Simulation summary

| compound | space group | case | method | avg. 1NN radial relaxation around the defect (+ outward, − inward) [Å] | largest atomic shift in the host crystal [Å] |
|---|---|---|---|---|---|
| Pd-Au compound Pd3Au13 | #38 | neutral gold vacancy (V_Au) (site 1 of 7), 32-atom supercell | DFT (r2SCAN) | -0.057 | 0.117 |
| La4Cu2O | I4/mmm | neutral O vacancy, 35-atom cell | DFT (r2SCAN) | 0.038 | 0.119 |
| V-W-Cr compound VWCr2 | #225 | neutral chromium vacancy (Vac_Cr), 32-atom supercell | DFT (r2SCAN) | -0.046 | 0.060 |
| lead tin sulfide (PbSnS2) | #12 | neutral sulfur vacancy (V_S) (site 4 of 4), 48-atom supercell | DFT (r2SCAN) | -0.200 | 0.570 |